First-principles data

When Rh substituting for In in zinc-blende InSb [F-43m] (1 in 16) is calculated with r2SCAN meta-GGA (remark: doubtful), the cell spin magnetic moment is 1.753 Bohr magnetons and the maximum local spin moment is 0.745 Bohr magnetons.
When a Ta dopant on a Ca site in cubic CaSiO3 perovskite [Pm-3m] (1 in 8) is calculated with rVV10 (remark: doubtful: the moment doesn't fit the electron count, so bands are partly filled on this k-mesh), the cell spin magnetic moment is 2.864 Bohr magnetons and the maximum local spin moment is 1.874 Bohr magnetons.